Within PBEsol on r2SCAN+rVV10 geometries, a Pca2_1 ZrO2 (001) slab in vacuum (6 cation layers) (polar axis c, 1×2 cell, with 2 × (OH⁻ added on the positive face and H⁺ added on the negative face), doped with 1 N for O and 1 F for O per 53 Å² cell, dopants in the outermost cation layer at the polarization's negative face) (remark: the same calculation in r2SCAN+rVV10 missed its lab check) is found to have a segregation energy from the film's middle (negative if favorable) of -1.474 eV per N.
an antipolar Pbca HfO2 (001) slab in vacuum (6 cation layers) (indexed on a 10.0 × 5.2 × 5.0 Å cell, bare, doped with 2 N for O and 1 O vacancy per 52 Å² cell, dopants in the second cation layer) was studied in r2SCAN+rVV10 (remark: this method missed its lab check; includes a move of the O vacancy to the surface; includes a rearrangement of a face with the dopants in the middle), where its segregation energy from the film's middle (negative if favorable) equals -0.570 eV per N.
Within r2SCAN on r2SCAN+rVV10 geometries, an isolated slab of 7 cation layers cleaved from bulk α-Al2O3 (corundum, R-3c) along the (0001) plane (indexed on a 4.8 × 4.8 × 13.0 Å cell, 2×2 cell, bare, doped with 2 N for O and 1 O vacancy per 78 Å² cell, dopants in the outermost cation layer) (remark: the same calculation in r2SCAN+rVV10 missed its lab check) is found to have a segregation energy from the film's middle (negative if favorable) of -0.558 eV per N.
a free-standing (110) film of 6 cation layers cut from rutile (P42/mnm) TiO2 (2×1 cell, bare, doped with 2 N for O and 1 O vacancy per 38 Å² cell, dopants in the second cation layer) was studied in one-shot HSE06 on r2SCAN+rVV10 orbitals and geometries (remark: the same calculation in r2SCAN+rVV10 missed its lab check), where its segregation energy from the film's middle (negative if favorable) equals -0.020 eV per N.
a T-phase (P42/nmc) Hf0.5Zr0.5O2 (101) film with 6 layers of metal ions and vacuum on both sides (indexed on a 3.6 × 3.6 × 5.2 Å cell, Hf and Zr in alternate planes, with 2 H2O taken up on each face, doped with 2 N for O and 1 O vacancy per 45 Å² cell, dopants in the outermost cation layer at the face with the higher vacuum level before doping) was studied in one-shot HSE06 on r2SCAN+rVV10 orbitals and geometries (remark: the same calculation in r2SCAN+rVV10 missed its lab check), where its segregation energy from the film's middle (negative if favorable) equals -1.308 eV per N.